compound & space group & system & theory & electronic density of states near the Fermi level (within about 0.4 eV) [states/eV per atom] \\
\hline
trigonal Ni2Au3CuSn6 & P-31c & at 8 GPa & BEEF-vdW & 0.361 \\
orthorhombic SnAl2GeP4 & Amm2 & Amm2 order with 0% unlike pairs & OFR2 & 0.170 \\